(101)-oriented α-cristobalite SiO2 with surface concentrations of 2.4 × 10¹⁴ OSi(CH3)3/cm² and 2.4 × 10¹⁴ OH/cm², surface O atom (bonded to H and Si, and to Ta of the adsorbate; 3.3 Å below the adsorbate-free surface's top heavy atom) beside intact adsorbed TaCl5, coverage 0.61 per nm² / PBEsol ΔSCF on r2SCAN+rVV10 geometries (remark: its lab check passed, but had no case like this; one of several forms of this termination) / core-level O 1s binding energy (from the vacuum level of the adsorbate-free surface, calibrated to one measured line) 538.67 eV / core-level O 1s binding-energy shift (relative to the substrate's own line) 1.45 eV
Al5Mo (space group R-3c), Al vacancy, site of multiplicity 12 and symmetry 3. / RPBE + dilute-defect thermodynamics (remark: the same calculation in r2SCAN missed its lab check on diffusion in compounds) / effective (Arrhenius) formation energy at 300 °C (stoichiometric crystal) 0.96 eV / effective (Arrhenius) formation energy at 300 °C (0.2 at.% excess Al) 1.09 eV / effective (Arrhenius) formation energy at 300 °C (0.2 at.% excess Mo) 0.59 eV
Ir(111), with a quarter layer of O in fcc hollows (2×2), surface Ir atom (bonded to H, O and 9 Ir; 1.2 Å below the adsorbate-free surface's top heavy atom; one of 2 alike) beside reacted SiH4 (split into SiH2 (on Ir and O) and 2 × H (on Ir)), coverage 0.98 per nm² / r2SCAN+rVV10 (remark: other products may be lower) / bond length Ir-H 1.87 Å / bond length Ir-O 2.05 Å / shortest bond length Ir-Ir 2.66 Å / longest bond length Ir-Ir 2.79 Å
clean (110) surface of tungsten, reaction HfCp(NMe2)3 → C11H22HfN3* + H* (by C-H scission; HfCp(NMe2)3 = (cyclopentadienyl)tris(dimethylamido)hafnium) at a full inhibitor layer of bis(dimethylamino)dimethylsilane (bound by SiMe2(NMe2)2 → SiC4H12N* + C2H6N*; 1.3 per nm²), less one molecule per cell,, 1.48 nm² cell / r2SCAN+rVV10 (remark: not checked against measurements; an unconfirmed saddle) / transition-state energy (relative to the separated reactants) -1.67 eV / activation barrier (from the adsorbed state) 0.51 eV / shift of the transition-state energy by the inhibitor (inhibited less uninhibited surface, each at its best site) 1.54 eV
3C-silicon carbide (space group F-43m, #216), Mo at an interstitial site / r2SCAN with HSE06 band edges (remark: a lower state may be missing; less sure for a partly filled d or f shell; an unsure finite-size correction) / transition level above valence band (+3/+2) 0.69 eV / transition level below conduction band (+3/+2) 1.54 eV
amorphous form of InGaZnO4, Ga atom (bonded to 4 O; 3.77 Å from the defect) at an O vacancy holding one H (charge -1; as H on metal; the missing O was bonded to 3 In and 1 Zn; nearest metals Zn at 1.6 Å, In at 1.9 Å, In at 2.4 Å, In at 2.4 Å and Ga at 3.5 Å) / HSE06 on r2SCAN geometries (remark: such values missed their lab check; a learned potential made the glass; metals trap two of the electrons, and in HSE06 such forms are almost never as stable as charge +1) / quadrupole coupling C_Q of ⁷¹Ga 10.6 MHz
O-vacancy defect near the interface of an amorphous HfO2 film on amorphous In2O3, 0.7 Å into the amorphous HfO2 from interface 2, total charge +1, reaction: H in the O vacancy → the vacancy + H on a nearby anion / HISS + transition-state theory with a kT/h prefactor (remark: one path at one site in one model; may include a change elsewhere in the stack; not checked against measurements) / log10 of the zero-point-corrected forward rate per second (at 125 °C) -12.9 / log10 of the zero-point-corrected forward rate per second (at 400 °C) -2.1
1,3-CHD_ads → cyclo[CH2CHCHCHCHCH]_ads + H_ads on the (211) facet of Rh, chd: 1,3-cyclohexadiene / harmonic transition-state theory on r2SCAN+rVV10//rev-vdW-DF2 (remark: the same calculation in rev-vdW-DF2 missed its lab check on barriers; the slab's lower magnetic state isn't used) / log10 of the forward rate constant in s⁻¹ (200 °C) 9.8 / log10 of the forward rate constant in s⁻¹ (300 °C) 10.3 / log10 of the forward rate constant in s⁻¹ (400 °C) 10.6 / log10 of the backward rate constant in s⁻¹ (300 °C, per site at unit coverages) 5.9 / log10 of the reaction probability per collision from the gas (300 °C) 0.0